Q: What does DFT-PBE give for GeSi2N4(010) surface (No. 11) (film thickness 6.0 Å)?
A: The electron affinity χ is 4.60 eV.

Task: estimate the DFT-r2SCAN result for θ-Al2O3(110) surface (No. 12) (film thickness 11.4 Å).
Answer: electron affinity χ 2.81 eV
Measurements on Al2O3 (phase not stated) find an electron affinity of 1.35 eV.

Task: estimate the DFT (LDA) result for a two-dimensional (2D) nanosheet of Si3H.
Answer: electron affinity χ 3.99 eV

Task: estimate the DFT-PBEsol result for InGaAl2Sb4(010) surface (No. 8) (film thickness 11.0 Å).
Answer: electron affinity χ 4.22 eV

Task: estimate the HSE06@PBE result for GeSi2(001) surface (No. 12) (11.5 Å layer with hydrogen surface passivation).
Answer: electron affinity χ 3.31 eV

Q: What does PBE0@PBE give for a two-dimensional (2D) nanosheet of PbF4 (No. 139) (thickness of 3 layers)?
A: The electron affinity χ is 7.92 eV.

Q: What does PBE+D3(BJ) give for diamond-cubic Ge(111) surface (No. 227) (13.1 Å layer with hydrogen surface passivation)?
A: The electron affinity χ is 4.05 eV.

Q: What does DFT-PBE give for the (110) surface of orthorhombic tridymite (SiO2) (C2221) (13.2 Å film)?
A: The electron affinity χ is 4.92 eV.
Measurements on SiO2 (amorphous) find an electron affinity of 0.9 eV (298 K).

Q: What does DFT (LDA) give for the (0001) surface of β-Ge3N4 (P63/m) (7.7 Å film)?
A: The electron affinity χ is 5.30 eV.

Task: estimate the vdW-DF result for MgZn3O4(11-20) surface (No. 156) (film thickness 6.5 Å).
Answer: electron affinity χ 3.64 eV

Q: What does DFT-PBEsol give for the (001) face of altaite (PbTe) (film thickness 9.6 Å)?
A: The electron affinity χ is 3.79 eV.
In the lab, PbTe (cubic, Fm-3m) shows an electron affinity of 4.6 eV (298 K).

Task: estimate the DFT-HSE06 result for the (001) face of rutile (TiO2) (film thickness 7.4 Å).
Answer: electron affinity χ 3.53 eV
Experiment gives TiO2 (rutile, P42/mnm) an electron affinity of 4 eV (single crystal, derived from Au barrier height, assuming effective mass 9 m0, Au Schottky barrier).

Task: estimate the DFT (LDA) result for a two-dimensional (2D) nanosheet of 2H-WSSe (thickness of 3 layers) (remark: doubtful).
Answer: electron affinity χ 3.62 eV

Task: estimate the PBE+D3(BJ) result for MgZnSe2(11-20) surface (No. 160) (film thickness 8.2 Å).
Answer: electron affinity χ 3.67 eV

Task: estimate the HSE06@PBE result for a two-dimensional (2D) nanosheet of Ga2SeS (No. 160) (thickness of 3 layers) (remark: doubtful).
Answer: electron affinity χ 4.24 eV

Q: What does DFT-PBEsol give for a two-dimensional (2D) nanosheet of SnPtS2Se2?
A: The electron affinity χ is 4.74 eV.

Task: estimate the DFT (LDA) result for a two-dimensional (2D) nanosheet of In2SeS (No. 160) (thickness of 3 layers) (remark: doubtful).
Answer: electron affinity χ 5.20 eV

Q: What does vdW-DF give for the (100) surface of MgSiO3 (C2/m) (6.2 Å film)?
A: The electron affinity χ is 2.77 eV.

Task: estimate the DFT-PBE result for In2CS(11-20) surface (No. 160) (film thickness 5.7 Å).
Answer: electron affinity χ 4.29 eV

Q: What does DFT-r2SCAN give for the (010) surface of Sr3As4 (Fdd2) (4.4 Å film)?
A: The electron affinity χ is 2.17 eV.

Task: estimate the DFT-PBEsol result for ZrOSe(001) surface (No. 198) (film thickness 11.6 Å).
Answer: electron affinity χ 3.08 eV

Task: estimate the r2SCAN+rVV10 result for AlSb(110) surface (No. 216) (film thickness 13.1 Å).
Answer: electron affinity χ 4.26 eV
Measurements on the (110) surface of AlSb (F-43m) find an electron affinity of 3.65 eV (single crystal, (110) face, photoelectric threshold minus gap).

Task: estimate the DFT-PBEsol result for MgZnSSe(11-20) surface (No. 156) (film thickness 4.0 Å).
Answer: electron affinity χ 3.30 eV

Q: What does r2SCAN+rVV10 give for Y2ScGaN4(11-20) surface (No. 160) (film thickness 8.2 Å)?
A: The electron affinity χ is 2.27 eV.

Task: estimate the PBE0@PBE result for InAlO3(10-10) surface (No. 194) (film thickness 5.6 Å).
Answer: electron affinity χ 3.76 eV

Q: What does DFT (LDA) give for K2PtC2(11-20) surface (No. 164) (film thickness 10.2 Å)?
A: The electron affinity χ is 2.00 eV.

Task: estimate the DFT-PBE result for ScInGa2O6(10-10) surface (No. 164) (film thickness 5.7 Å).
Answer: electron affinity χ 4.60 eV

Task: estimate the DFT-PBE result for a two-dimensional (2D) nanosheet of PtS2 (No. 164) (1L).
Answer: electron affinity χ 4.54 eV

Task: estimate the DFT-r2SCAN result for NaBiF4(11-20) surface (No. 166) (film thickness 8.0 Å).
Answer: electron affinity χ 1.84 eV

Q: What does DFT-PBE give for HfTiO4(100) surface (No. 119) (film thickness 3.9 Å)?
A: The electron affinity χ is 3.41 eV.

Q: What does rVV10 give for a two-dimensional (2D) nanosheet of Sn4Se5S3 (No. 8) (thickness of 3 layers) (remark: doubtful)?
A: The electron affinity χ is 5.39 eV.

Task: estimate the DFT-PBE result for chalcopyrite CuInSe2(110) surface (No. 122) (film thickness 8.2 Å).
Answer: electron affinity χ 4.08 eV
As measured, CuInSe2 (chalcopyrite, I-42d) has an electron affinity of 4.7 eV.